Calculated properties

DFT-r2SCAN run on Cd4SSe3 (P-4m2) (remark: without LO-TO splitting) finished: maximum zone-center phonon frequency (no LO-TO splitting) = 260 cm⁻¹
DFT (LDA) run on Zr₂Hf₂CN₃ (P4/mmm), lattice fixed to that of Hf₂Nb₂CN₃ finished: near-Fermi-level density of states (DOS, window half-width ≈ 0.2 eV) = 0.259 states/eV per atom
MACE-MPA-0 (machine-learned potential) run on β-cristobalite SiO₂ (I4̄2d), (110) in-plane biaxial strain of +3% finished: lowest optical-branch frequency at the BZ center (negative for an imaginary mode) = 88.62 cm⁻¹
DFT-HSE06 run on AgTeO (P1), -3% (001) biaxial strain, out-of-plane dimension fixed finished: theoretical Eg^dir = 1.587 eV